[DFT-PBEsol] HfPtSi (F4̄3m): C44 = 86.68 GPa, Poisson's ratio (Hill) = 0.322, speed of sound (longitudinal, polycrystalline) = 4.738 km s⁻¹, transverse acoustic velocity vT in polycrystalline form = 2.426 km s⁻¹, θD from elastic constants = 306.9 K
[SevenNet-0 (machine-learned potential)] C₂S₂Ti₃Zr (P3m1): C44 = 103.0 GPa, Poisson's ratio (Hill) = 0.289, speed of sound (longitudinal, polycrystalline) = 7.512 km s⁻¹, transverse acoustic velocity vT in polycrystalline form = 4.093 km s⁻¹, θD from elastic constants = 573.8 K
[PET-MAD-S 1.6 (machine-learned potential)] Ga₂Pt₂ScZn₂ (R3̄m): C44 = 23.13 GPa, Poisson's ratio (Hill) = 0.349, speed of sound (longitudinal, polycrystalline) = 3.991 km s⁻¹, transverse acoustic velocity vT in polycrystalline form = 1.920 km s⁻¹, θD from elastic constants = 253.5 K
[PET-OMat-S (machine-learned potential)] Sr2BN2I (R-3m): C44 = 8.89 GPa, Poisson's ratio (Hill) = 0.329, speed of sound (longitudinal, polycrystalline) = 3.993 km s⁻¹, transverse acoustic velocity vT in polycrystalline form = 2.015 km s⁻¹, θD from elastic constants = 233.6 K
[DFT (LDA)] AgAs₂In₃S₂ (P4̄m2): C44 = 25.55 GPa, Poisson's ratio (Hill) = 0.353, speed of sound (longitudinal, polycrystalline) = 4.089 km s⁻¹, transverse acoustic velocity vT in polycrystalline form = 1.951 km s⁻¹, θD from elastic constants = 222.1 K
[MACE-MPA-0 (machine-learned potential)] ordered Sn₀.₅Ge₁.₅Pb₃ (I4̄m2): C44 = 8.48 GPa, Poisson's ratio (Hill) = 0.381, speed of sound (longitudinal, polycrystalline) = 2.371 km s⁻¹, transverse acoustic velocity vT in polycrystalline form = 1.038 km s⁻¹, θD from elastic constants = 106.1 K
[DFT-PBEsol] V₃Zr (Fm3̄m): C44 = 15.86 GPa, Drude ħω_p (rms average over x, y and z) = 6.338 eV, direction-averaged ρλ = 4.844 10⁻¹⁶ Ω m², Poisson's ratio (Hill) = 0.424, speed of sound (longitudinal, polycrystalline) = 5.278 km s⁻¹, transverse acoustic velocity vT in polycrystalline form = 1.920 km s⁻¹
[SG4] AsLiOSr₂ (P4/mmm): C44 = 44.05 GPa, Poisson's ratio (Hill) = 0.193, speed of sound (longitudinal, polycrystalline) = 5.121 km s⁻¹, transverse acoustic velocity vT in polycrystalline form = 3.159 km s⁻¹, θD from elastic constants = 377.6 K